{"compound": "tetragonal hafnium orthosilicate", "space_group": "#141", "observed": "HfSiO4 (amorphous): band gap = 6.0 eV", "method": "HSE06@PBE", "calculated widest gap near the Fermi level [eV]": 7.259, "calculated gap between filled and empty levels [eV]": 7.259}
{"compound": "monoclinic lithium silver chloride LiAg3Cl4", "space_group": "#12", "method": "GGA-PBE", "shortest distance between two atoms [Å]": 2.660}
{"compound": "monoclinic Ge2SSe", "space_group": "#11", "system": "sheet, 1 layer thick", "method": "LDA", "electron affinity [eV]": 3.67}
{"compound": "trigonal Mo2S3Te", "space_group": "#156", "system": "point defect Cu_i^{0}, 24-atom cell, chemical potentials of the pure elements", "method": "PET-OMat-S+D3(BJ) (machine-learned potential)", "defect formation energy [eV]": 0.64}
{"compound": "cubic Li-Pb compound Li3Pb", "space_group": "#225", "system": "point defect V_Pb^{0}, 32 atoms/cell", "method": "r²SCAN", "density of states within about 0.4 eV of the Fermi level [states/eV per atom]": 0.311}
{"compound": "tetragonal magnesium zinc fluoride MgZnF4", "space_group": "#109", "method": "LDA", "mean electron mass [m_e]": 0.48}
{"compound": "cubic Al-Ni compound Al3Ni", "space_group": "#221", "system": "(111) surface, d_slab = 8.9 Å", "method": "GGA-PBE", "surface energy [J/m2]": 0.66}
{"compound": "cubic Zr-Cu-Cd compound ZrCu2Cd", "space_group": "#225", "system": "(110) surface, d_slab = 4.5 Å", "method": "PW91", "remark": "doubtful: it includes the strain energy of another functional's geometry", "surface energy [J/m2]": 1.36}
{"compound": "AlGaPAs", "space_group": "Pmc21", "system": "(010) surface, 13.6 Å film", "method": "GGA-PBE", "electron affinity [eV]": 3.96}
{"compound": "tetragonal zirconium dioxide", "system": "(100) surface, d_slab = 7.2 Å", "observed": "ZrO2 (phase not stated): electron affinity = 2.07 eV", "method": "WC", "electron affinity [eV]": 2.52}
{"compound": "alpha-germanium(IV) nitride", "method": "mBJ", "calculated widest gap near the Fermi level [eV]": 3.756, "calculated gap between filled and empty levels [eV]": 3.756}
{"compound": "trigonal lithium hexafluorostannate", "space_group": "#162", "system": "(10-10) surface, d_slab = 8.7 Å", "method": "r²SCAN", "electron affinity [eV]": 2.82}
{"compound": "SbScSeTe2", "system": "sheet", "method": "GGA-PBEsol", "remark": "doubtful", "electron affinity [eV]": 4.92}
{"compound": "trigonal CN2Nb2Ti", "space_group": "#164", "system": "point defect Pb_Ti, on 1 of 4 sublattice sites", "method": "RPBE", "density of states within about 0.4 eV of the Fermi level [states/eV per atom]": 0.405}
{"compound": "CSi2", "space_group": "Imm2", "system": "(100) surface, 6.4 Å film", "method": "GGA-PBE", "surface energy [J/m2]": 1.56}
{"compound": "calcite-type ferric borate", "system": "point defect Ni_Fe, on 1 of 8 sublattice sites", "method": "LDA", "net spin moment of the cell [μB]": 4, "largest spin moment on one atom [μB]": 4.030}
{"compound": "trigonal diplatinum silicide", "space_group": "#157", "system": "point defect Pt_Si^{0} (site 2 of 2), 27-atom supercell, Si-rich conditions", "method": "SCAN", "remark": "doubtful: it includes the strain energy of another functional's geometry", "defect formation energy [eV]": 4.70}
{"compound": "monoclinic MgN4Si2Zn", "space_group": "#4", "system": "point defect V_N^{0} (site 1 of 4), 32 atoms/cell", "method": "GGA-PBE", "net spin moment of the cell [μB]": 1, "largest spin moment on one atom [μB]": 0.064}
{"compound": "triclinic AsCu5O10Sb", "space_group": "#1", "method": "r²SCAN", "energy of formation [eV/atom]": -0.95}
{"compound": "trigonal Au-Cu-Sn compound AuCuSn2", "space_group": "#156", "method": "LAK", "density of states within about 0.4 eV of the Fermi level [states/eV per atom]": 0.339}
{"compound": "chromium trichloride", "system": "sheet", "method": "RPBE", "electron affinity [eV]": 4.98}
{"compound": "rock-salt CaO", "space_group": "Fm-3m", "system": "(001) surface, 14.3 Å film", "observed": "CaO (Fm-3m): mean surface energy = 1.31 J/m² (heat of solution)", "method": "rigid-ion Morse (force field)", "surface energy [J/m2]": 0.81}
{"compound": "magnesia", "system": "(10-10) film, slab thickness of about 14 Å", "method": "LDA", "calculated smallest direct gap [eV]": 2.944}
{"compound": "hexagonal Co-Pd compound Co2Pd", "space_group": "#187", "system": "point defect Au_Pd, with 25% gold", "method": "LDA", "density of states within about 0.4 eV of the Fermi level [states/eV per atom]": 1.088, "spin polarisation near the Fermi level [%]": -60.44, "net spin moment of the cell [μB]": 14.44, "largest spin moment on one atom [μB]": 1.870}
{"compound": "tetragonal Co-Cu-Al compound CoCuAl2", "space_group": "#123", "system": "(110) surface, d_slab = 6.1 Å", "method": "LDA", "remark": "doubtful", "work function [eV]": 4.76}
{"compound": "monoclinic magnesium zinc oxide MgZnO2", "space_group": "#6", "method": "GGA-PBEsol", "volume [Å³/atom]": 11.8}
{"compound": "tetragonal Ag3Cl2F", "space_group": "#139", "method": "GGA-PBE", "mean electron mass [m_e]": 0.32}
{"compound": "orthorhombic cadmium manganese zinc telluride CdMnZnTe3", "space_group": "#44", "system": "(010) surface, d_slab = 6.6 Å", "method": "GGA-PBEsol", "largest spin moment on one atom [μB]": 4.176}
{"compound": "monoclinic silver copper sulfide AgCuS2", "space_group": "#14", "system": "(010) surface, d_slab = 9.3 Å", "method": "PBEsol+D3(BJ)", "calculated band gap [eV]": 0.00}
{"compound": "trigonal titania", "space_group": "#154", "system": "(10-11) surface, d_slab = 3.9 Å", "observed": "TiO2 (rutile, P42/mnm): mean surface energy = 2.2 J/m² (calorimetry)", "method": "GGA-PBEsol", "surface energy [J/m2]": 0.54}
{"compound": "MgZn2O3", "space_group": "Imm2", "system": "(010) surface, 4.9 Å film", "method": "r²SCAN", "ionization energy [eV]": 5.98}
{"compound": "rhombohedral scandium gallium oxide Sc3GaO6", "space_group": "#146", "method": "SevenNet-0+D3(BJ) (machine-learned potential)", "energy of formation [eV/atom]": -3.21}